At the DFT-r2SCAN level, KAgCO3 (Ibca) shows an average K Bader charge of 0.88 e, an average Ag Bader charge of 0.57 e, an average C Bader charge of 2.33 e and an average O Bader charge of -1.26 e.